DFT results

cadmium manganese telluride Cd2MnTe3 [P6_3mc] by PBEsol (remark: not the ground state; doubtful) → conduction-band effective mass 0.84 mₑ
barium magnesium phosphide Ba2MgP2 [Cmc2_1] by PBEsol → conduction-band effective mass 0.44 mₑ
magnesium cadmium zinc telluride MgCdZn2Te4 [P-4m2] by PBEsol → conduction-band effective mass 0.10 mₑ
In2Ga2AlAs3P2 [Cm] by PBEsol → conduction-band effective mass 0.05 mₑ